According to MACE-MPA-0 (machine-learned potential), In5BP2As4 [P4mm] (remark: without LO-TO splitting) has a highest Γ-point phonon frequency of 760 1/cm.